{"compound": "Ti₄S₄TeSe₃", "space_group": "P3m1, no. 156", "system": "2D sheet, 3-layer-thick film", "method": "r2SCAN+D3(BJ)-ATM+SOC", "density of states within about 0.2 eV of the Fermi level [states/eV per atom]": 0.225}
{"compound": "Ca₃Sr", "space_group": "Pm-3m, no. 221", "system": "(111) face, 6.4 Å slab", "method": "LDA", "density of states within about 0.2 eV of the Fermi level [states/eV per atom]": 1.190}
{"compound": "AuCuSn₂", "space_group": "P-3m1, no. 164", "system": "(11-20) face, 4.3 Å slab", "method": "PBE", "density of states within about 0.2 eV of the Fermi level [states/eV per atom]": 0.599}
{"compound": "HgZnBiBr", "space_group": "P3m1, no. 156", "method": "PBE", "density of states within about 0.2 eV of the Fermi level [states/eV per atom]": 0.195}
{"compound": "AgCu₂Sn", "space_group": "P2₁/m, no. 11", "system": "(010) face, 4.3 Å slab", "method": "LDA", "density of states within about 0.2 eV of the Fermi level [states/eV per atom]": 0.520}
{"compound": "rock-salt cadmium(II) oxide", "method": "PBEsol", "density of states within about 0.2 eV of the Fermi level [states/eV per atom]": 0.045}
{"compound": "CoFe", "space_group": "Cmmm, no. 65", "expt.": "Fe0.5Co0.5 (alloy): ordered moment 2.9 μB (for Fe, neutron diffraction)", "method": "optB86b-vdW", "density of states within about 0.2 eV of the Fermi level [states/eV per atom]": 0.929, "mean Fermi velocity [10⁵ m/s]": 3.515, "spin polarisation near the Fermi level [%]": -63.34, "largest spin moment on one atom [μB]": 2.529}
{"compound": "MnP-type iridium monosilicide", "system": "(001) face, 9.4 Å slab", "method": "PBE", "density of states within about 0.2 eV of the Fermi level [states/eV per atom]": 0.539}
{"compound": "PtGe2", "space_group": "Pnnm", "system": "(110) surface, 12.7 Å film", "method": "PBEsol", "density of states within about 0.2 eV of the Fermi level [states/eV per atom]": 0.350}
{"compound": "3R-Nb₂CS₂", "method": "optB88-vdW", "density of states within about 0.2 eV of the Fermi level [states/eV per atom]": 0.325}
{"compound": "tetragonal tungsten disilicide", "space_group": "I4/mmm, no. 139", "system": "(001) face, 3.9 Å slab", "method": "WC", "density of states within about 0.2 eV of the Fermi level [states/eV per atom]": 1.105}
{"compound": "NiAl5", "space_group": "Cmmm", "system": "(100) surface, 5.9 Å film", "method": "PBE", "remark": "doubtful", "density of states within about 0.2 eV of the Fermi level [states/eV per atom]": 0.578}
{"compound": "Cu (copper)", "system": "(111)-cut slab, thickness t ≈ 10 Å", "method": "PW91", "density of states within about 0.2 eV of the Fermi level [states/eV per atom]": 0.316}
{"compound": "TaMo₂", "space_group": "Fmmm, no. 69", "method": "WC", "density of states within about 0.2 eV of the Fermi level [states/eV per atom]": 0.507, "mean Fermi velocity [10⁵ m/s]": 7.814}
{"compound": "ZnCdO2", "space_group": "P4/mmm", "system": "(110) surface, 6.9 Å film", "method": "PBE", "density of states within about 0.2 eV of the Fermi level [states/eV per atom]": 0.055}
{"compound": "NiSi", "space_group": "Pmmn", "method": "optB86b-vdW", "density of states within about 0.2 eV of the Fermi level [states/eV per atom]": 0.279, "mean Fermi velocity [10⁵ m/s]": 5.910}